Formula	Symmetry	Case	Functional	Remark	Result
HfZr2S6	C2/m	sheet, 2 layers	rev-vdW-DF2	-	valence band maximum below the vacuum level 6.65 eV
wurtzite LiCl(10-10)	-	film thickness 10.2 Å	PBE+D3(BJ)	-	E_vac − E_CBM 1.81 eV
Al2NP	R3m	(11-20) surface, 3.4 Å film	PBE+D3(BJ)	-	valence band maximum below the vacuum level 6.06 eV
InGaMgO4	R3m	neutral gallium vacancy (VGa), periodic cell with 28 atoms	LDA	-	average displacement of first-nearest-neighbor atoms away from the defect site 0.137 Å; largest displacement magnitude among host-lattice atoms 0.420 Å
Cs2Pb2Br3Cl3	Fmmm	-	r2SCAN	-	formation energy from the elements -1.67 eV/atom
α-CuInSe2	-	neutral copper antisite on the indium site (CuIn), 32-atom cell, chemical potentials of the pure elements	MACE-MPA-0+D3(BJ) (machine-learned potential)	-	formation enthalpy 1.05 eV
RuNiAl2(1 1 0)	P4/mmm	film thickness 6.3 Å	PBE	-	specific surface energy 1.94 J m⁻²
HfWO4(1 0 0)	P-1	film thickness 15.0 Å	r2SCAN	-	calculated Eg 0.00 eV
Pb2Ge2Se3Te3	Cm	-	r2SCAN	doubtful: it includes the strain energy of another functional's geometry	formation energy from the elements -0.13 eV/atom
C15 HfW2	Fd-3m	substitutional sodium impurity at the hafnium site (NaHf), substitution level 1/8	PET-OMat-S (machine-learned potential)	-	ΔE_sub 4.42 eV
Bi8Te5Se	P2/m	-	LDA	doubtful: it includes the strain energy of another functional's geometry	mixing energy relative to Bi4Te3 and Bi4Se3 in the R-3m structure -0.290 meV/atom
TiMoS4	P-6m2	neutral sulfur vacancy (VS) (next to 3 Ti), periodic cell with 24 atoms	PBE+D3(BJ)	-	average displacement of first-nearest-neighbor atoms away from the defect site 0.220 Å; largest displacement magnitude among host-lattice atoms 0.579 Å
RuNi	R-3m	-	PBE	-	unit-cell parameter a 2.619 Å; c lattice constant 12.62 Å
SnBiSbTe4	R-3m	two-dimensional (2D) nanosheet, 2-layer-thick film	optB86b-vdW	-	valence band maximum below the vacuum level 4.96 eV
Si7C	C2/m	neutral silicon vacancy (VSi) (site 5 of 7), periodic cell with 32 atoms	revTPSS	-	density of states N(E) averaged over approximately EF ± 0.4 eV 0.161 states/eV per atom
rhombohedral GeTe	-	neutral germanium vacancy (VGe), supercell size: 32 atoms, chemical potential limit: Ge-rich	r2SCAN	doubtful: it includes the strain energy of another functional's geometry	formation enthalpy 0.25 eV
ZnCd2Hg3S3Te3	Cm	neutral argon interstitial defect (Ar(i)), 36-atom cell, chemical potentials of the pure elements	r2SCAN	-	formation enthalpy 1.54 eV
α-PbF2(0 1 0)	-	film thickness 7.7 Å	LDA	-	E_vac − E_CBM 2.55 eV
ferroelectric NaNO2	-	substitutional fluorine impurity at the oxygen site (FO), substitution level 1/16	PBEsol	-	ΔE_sub -0.09 eV
CuSn3O4	Pmm2	two-dimensional (2D) nanosheet, 3-layer-thick film	LDA	-	calculated Eg 0.00 eV
In2PAs	R-3m	(11-20) surface, 5.9 Å film	MS2	-	electron work function 4.66 eV
YCrO3(0 0 1)	Pnma	film thickness 5.2 Å	PBEsol	not the ground state	largest atomic spin magnetic moment 2.218 μB
CoNiGeSi	P21/m	-	PBEsol	-	atomic volume 12.3 A^3/atom
MoSTe	P3m1	sheet, 2 layers	LDA	doubtful	valence band maximum below the vacuum level 6.09 eV
MgPdPt2N3F3	Pm	-	r2SCAN	doubtful: it includes the strain energy of another functional's geometry	formation energy from the elements -0.61 eV/atom
HfTiGe2Si2	F222	-	r2SCAN	-	unit-cell parameter a 5.015 Å; b 8.591 Å; c lattice constant 8.849 Å; ρ 7.453 g cm⁻³; mean NN distance 2.630 Å; minimum distance between any two atoms 2.617 Å
Cd5Zn5S2Te8	P1	-	PBE+D3	-	calculated widest gap in the density of states around EF 0.495 eV; calculated energy of the lowest unoccupied state relative to the highest occupied state 0.495 eV
MnFePtNi(1 1 0)	P4mm	film thickness 11.4 Å	rev-vdW-DF2	-	density of states N(E) averaged over approximately EF ± 0.2 eV 0.841 states/eV per atom; spin polarisation in the vicinity of the Fermi level -42.77 %; largest atomic spin magnetic moment 3.905 μB
Rb2PtCl4	P4/mmm	substitutional palladium impurity at the platinum site (PdPt), substitution level 1/4	r2SCAN	-	calculated widest gap in the density of states around EF 1.736 eV; calculated energy of the lowest unoccupied state relative to the highest occupied state 1.736 eV
In2Ga2Se3Te	P1	neutral selenium antisite on the tellurium site (SeTe), +1% biaxial epitaxial strain on (100) (ordered-phase indexing), 32-atom simulation cell	B3LYP	-	calculated widest gap in the density of states around EF 1.130 eV; calculated energy of the lowest unoccupied state relative to the highest occupied state 1.130 eV
Hf6O	P-31c	neutral H interstitial, 42-atom cell, Hf-rich	PET-OMat-S (machine-learned potential)	-	formation enthalpy -0.41 eV
ScGe2SbS5	P3m1	two-dimensional (2D) nanosheet, 1 ML	rVV10	-	electron effective mass m* 3.08 m₀